{"compound": "La5Si (lanthanum silicide)", "space_group": "Cmmm, #65", "method": "r²SCAN", "density of states within about 0.2 eV of the Fermi level [states/eV per atom]": 1.242, "Drude plasma energy (mean over directions) [eV]": 3.790, "resistivity times mean free path, ρλ (mean over directions) [10⁻¹⁶ Ω m²]": 13.56}
{"compound": "NiAs-type VS", "space_group": "P63/mmc", "method": "PBEsol+SOC", "calculated band gap [eV]": 0.00}
{"compound": "InGaAlBAs3N", "space_group": "P1", "method": "r²SCAN", "energy of formation [eV/atom]": -0.25}
{"compound": "RbInSnBr6", "space_group": "P312", "method": "TASK", "calculated band gap [eV]": 3.05}
{"compound": "Rb4MgP2 (rubidium magnesium phosphide)", "space_group": "R-3m, #166", "method": "r²SCAN", "volume [Å³/atom]": 41.2}
{"compound": "CdSnGe2O6", "space_group": "R3", "method": "rVV10", "remark": "doubtful: it relaxed to a cell whose proportions differ from the given one's by over 8%", "mean electron mass [m_e]": 0.86}
{"compound": "Co-Fe-Ru compound Co4FeRu3", "space_group": "Im-3m, #229", "method": "PBEsol+SOC", "calculated band gap [eV]": 0.00}
{"compound": "NiAu2F8 (nickel gold fluoride)", "space_group": "C2/m, #12", "method": "r2SCAN+rVV10", "calculated band gap [eV]": 1.64}
{"compound": "Cu2In2STe2Se", "space_group": "P1, #1", "method": "HSE", "remark": "doubtful: it includes the strain energy of another functional's geometry", "energy of mixing from Cu2In2SSe3 and Cu2In2STe3 in the C2 structure [meV/atom]": 3.811}
{"compound": "Zr-Au-Sn compound Zr6AuSn", "space_group": "Pm-3, #200", "method": "HSE", "volume [Å³/atom]": 21.5}
{"compound": "BaZnO2 (barium zinc oxide)", "space_group": "P3121, #152", "system": "-3.6% [0001] uniaxial strain", "method": "GGA-PBEsol", "calculated smallest direct gap [eV]": 2.568}
{"compound": "Y2ScPt6Pd3", "space_group": "C2/m", "system": "+1.5% biaxial strain in the (010) plane, other dimensions held", "method": "PET-MAD-S 1.6 (machine-learned potential)", "lowest optical phonon at the zone centre (negative if imaginary) [cm⁻¹]": 59.80}
{"compound": "TaNbSi", "space_group": "Fmmm", "method": "PET-OMAD-S (machine-learned potential)", "remark": "without LO-TO splitting", "top optical phonon [cm-1]": 381}
{"compound": "Sr2CaAl3", "space_group": "P4/mmm", "system": "on the lattice of Sr2CaMg3", "method": "GGA-PBEsol", "density of states within about 0.2 eV of the Fermi level [states/eV per atom]": 0.638, "Drude plasma energy (mean over directions) [eV]": 4.506, "Drude plasma energy (in the basal plane) [eV]": 4.870, "Drude plasma energy (along c) [eV]": 3.674, "resistivity times mean free path, ρλ (mean over directions) [10⁻¹⁶ Ω m²]": 15.70, "resistivity times mean free path, ρλ (in the basal plane) [10⁻¹⁶ Ω m²]": 14.44}
{"compound": "Mg2ZrPt4Ge (magnesium zirconium platinum germanide)", "space_group": "P4/mmm, #123", "method": "HSE", "volume [Å³/atom]": 16.1}
{"compound": "Li2In2SeS3", "space_group": "C2, #5", "method": "r²SCAN", "mean electronic relative permittivity": 4.806, "long-wavelength refractive index (mean over directions)": 2.192}